crystal	symmetry	case	theory	result
In4GaAlN3As3	#8	-	PET-OMAD-S (machine-learned potential)	atomic volume 19.4 Å³ per atom
intermetallic HfZrCu2Ga2	#187	under uniaxial strain of -0.5% in the [0001] direction	MACE-MPA-0 (machine-learned potential)	atomic volume 16.3 Å³ per atom
Hf2ZrSiO8	#35	-	r²SCAN	me* 0.83 m₀
scandium gallium aluminum arsenide Sc3Ga2Al3As8	#35	-	PET-OMAD-S (machine-learned potential)	atomic volume 24.6 Å³ per atom